First-principles data

Cd4ZnS5 (R3m), S on Zn's site
functional: r2SCAN with HSE06 band edges
number of unpaired spins in charge state +2: 0.00
number of unpaired spins in charge state +1: 1
number of unpaired spins in charge state 0: 0.00
number of unpaired spins in charge state -1: 1
number of unpaired spins in charge state -2: 0.00

ScInTe3 (Cmc21), antisite In on the Sc sublattice (InSc)
functional: r2SCAN+rVV10 with HSE06 band edges
number of unpaired spins in charge state 0: 0.00
number of unpaired spins in charge state -1: 1

Y3CuGeSe7 (P63), Cu on Y's site
functional: r2SCAN with HSE06 band edges
remark: further charges may be stable
number of unpaired spins in charge state 0: 0.00
number of unpaired spins in charge state -1: 1
number of unpaired spins in charge state -2: 0.00

Ta2Pt3Se8 (Pbam), Pt on Ta's site
functional: r2SCAN with HSE06 band edges
number of unpaired spins in charge state +2: 1
number of unpaired spins in charge state 0: 1
number of unpaired spins in charge state -1: 0.00

HgBeS2 (Pna21), Hg vacancy defect (VHg)
functional: r2SCAN with HSE06 band edges
remark: further charges may be stable
number of unpaired spins in charge state +2: 0.00
number of unpaired spins in charge state -1: 1
number of unpaired spins in charge state -2: 0.00

AgMg2GaS4 (I-42m), substitutional Si on the Ga site (SiGa)
functional: r2SCAN with HSE06 band edges
number of unpaired spins in charge state +1: 0.00
number of unpaired spins in charge state 0: 1
number of unpaired spins in charge state -1: 0.00

SrMg2S3 (P-3m1), La on Sr's site
functional: r2SCAN with HSE06 band edges
remark: further charges may be stable
number of unpaired spins in charge state +1: 0.00
number of unpaired spins in charge state 0: 1

Bi12SiO20 (I23), interstitial Si
functional: r2SCAN with HSE06 band edges
number of unpaired spins in charge state +4: 0.00
number of unpaired spins in charge state +2: 0.00
number of unpaired spins in charge state +1: 1

Lu2Ge2O7 (P-1), Lu vacancy, site 2i at 0.23 0.45 0.24
functional: r2SCAN with HSE06 band edges
remark: further charges may be stable
number of unpaired spins in charge state +3: 0.00
number of unpaired spins in charge state +2: 1
number of unpaired spins in charge state +1: 0.00
number of unpaired spins in charge state 0: 1
number of unpaired spins in charge state -1: 2
number of unpaired spins in charge state -2: 1

beta-NaFeO2-type MgSiN2, native N interstitial (N_i)
functional: r2SCAN with HSE06 band edges
number of unpaired spins in charge state +2: 1
number of unpaired spins in charge state +1: 0.00
number of unpaired spins in charge state 0: 1
number of unpaired spins in charge state -1: 0.00
number of unpaired spins in charge state -3: 0.00

GeAt4O12 (P-1), substitutional Ni on the At site (NiAt), site 2i at 0.01 0.72 0.33
functional: r2SCAN with HSE06 band edges
number of unpaired spins in charge state +1: 2
number of unpaired spins in charge state 0: 1
number of unpaired spins in charge state -2: 3
number of unpaired spins in charge state -3: 2

InAlAs2 (R3m), native Al interstitial (Al_i)
functional: r2SCAN+rVV10 with HSE06 band edges
remark: further charges may be stable
number of unpaired spins in charge state +3: 0.00
number of unpaired spins in charge state +2: 1
number of unpaired spins in charge state +1: 0.00

BaPd(PO4)2 (C2/m), substitutional N on the O site (NO), site 8j at 0.01 0.26 0.31
functional: r2SCAN with HSE06 band edges
number of unpaired spins in charge state +1: 0.00
number of unpaired spins in charge state 0: 1
number of unpaired spins in charge state -1: 0.00

Ga3AlN4 (Pm), interstitial N
functional: r2SCAN with HSE06 band edges
remark: further charges may be stable
number of unpaired spins in charge state +3: 0.00
number of unpaired spins in charge state +2: 1
number of unpaired spins in charge state +1: 2
number of unpaired spins in charge state 0: 1
number of unpaired spins in charge state -1: 0.00

Mg3HgSe4 (P-43m), substitutional Cr on the Mg site (CrMg)
functional: r2SCAN+rVV10 with HSE06 band edges
number of unpaired spins in charge state +2: 2
number of unpaired spins in charge state +1: 3
number of unpaired spins in charge state 0: 4

cubic CaF2, Cu interstitial (Cu_i)
functional: r2SCAN with HSE06 band edges
number of unpaired spins in charge state +3: 2
number of unpaired spins in charge state +2: 1
number of unpaired spins in charge state +1: 0.00
number of unpaired spins in charge state 0: 1
number of unpaired spins in charge state -1: 0.00

MgCN2 (R-3m), substitutional Zn on the Mg site (ZnMg)
functional: r2SCAN with HSE06 band edges
number of unpaired spins in charge state 0: 0.00
number of unpaired spins in charge state -1: 1
number of unpaired spins in charge state -2: 0.00

Cu3VSe4 (P-43m), substitutional Mo on the vanadium site (Mo_V)
functional: r2SCAN with HSE06 band edges
remark: further charges may be stable
number of unpaired spins in charge state +1: 0.00
number of unpaired spins in charge state 0: 1

Tb3ONSe2 (C2/m), As on Se's site, site 4i at 0.37 0 0.53
functional: r2SCAN with HSE06 band edges
remark: further charges may be stable
number of unpaired spins in charge state +1: 0.00
number of unpaired spins in charge state 0: 1
number of unpaired spins in charge state -1: 0.00

La3Au3Bi4 (I-43d), antisite Au on the La sublattice (AuLa)
functional: r2SCAN+rVV10 with HSE06 band edges
number of unpaired spins in charge state -1: 1
number of unpaired spins in charge state -2: 0.00

Si2ON2 (Cmc21), Na on Si's site
functional: r2SCAN with HSE06 band edges
number of unpaired spins in charge state -2: 1
number of unpaired spins in charge state -3: 0.00

CsYCdSe3 (Cmcm), Se vacancy defect (VSe), site 8f at 0 0.38 0.54
functional: r2SCAN+rVV10 with HSE06 band edges
remark: further charges may be stable
number of unpaired spins in charge state +2: 0.00
number of unpaired spins in charge state +1: 1
number of unpaired spins in charge state 0: 0.00

chalcopyrite MgSnP2, native P interstitial (P_i)
functional: r2SCAN with HSE06 band edges
remark: further charges may be stable
number of unpaired spins in charge state +3: 0.00
number of unpaired spins in charge state +1: 0.00
number of unpaired spins in charge state 0: 1
number of unpaired spins in charge state -1: 0.00

chalcopyrite MgSiAs2, substitutional Ni on the Mg site (NiMg)
functional: r2SCAN with HSE06 band edges
number of unpaired spins in charge state +1: 1
number of unpaired spins in charge state 0: 2
number of unpaired spins in charge state -1: 1